{"formula": "Nb3Al3C5 (niobium aluminum carbide)", "sg": "P6_3/mmc, no. 194", "xc": "DFT (PBEsol)", "electronic DOS in a window of about ±0.4 eV centered on the Fermi energy [states/eV per atom]": 0.297}
{"formula": "Mg2SbCl", "sg": "R3m", "xc": "PBE+D3(BJ)", "remark": "doubtful: the cell is unstable against strain in DFT", "C11 [GPa]": 68.09, "C12 [GPa]": 40.76, "C13 [GPa]": 16.51, "C33 [GPa]": 32.07, "C44 [GPa]": 18.32}
{"formula": "MgZnSiO4", "sg": "Imma, no. 74", "case": "(001) biaxial strain, ε = -0.8%", "xc": "rigid-ion Morse (force field)", "atomic volume [A^3/atom]": 10}
{"formula": "ReSSe", "sg": "P63mc", "xc": "PBE+D3(BJ)", "ρ_calc [g cm⁻³]": 9.262, "⟨d_NN⟩ [Å]": 2.436, "a-axis lattice constant [Å]": 3.126, "lattice parameter c [Å]": 12.60, "mean distance d_avg of the 6 nearest atoms from the Re site [Å]": 2.471}